- HRhS2 (Pmn21), sheet, thickness of 2 layers: r2SCAN+D3(BJ) theoretical VBM–CBM gap 0.70 eV
- HfTi5Te18 (P1): rVV10 E_form -0.45 eV/atom
- Y-Au-Cu-In compound YAuCuIn, (110) film, roughly 10 Å in thickness, outermost Au sites occupied by Cd: r²SCAN density of states N(E) averaged over approximately EF ± 0.2 eV 0.536 states/eV per atom
- Nb2VSe4 (C2/m), (010) surface, 5.2 Å film: LDA (remark: not the ground state; doubtful: it includes the strain energy of another functional's geometry) surface energy σ 1.00 J m⁻²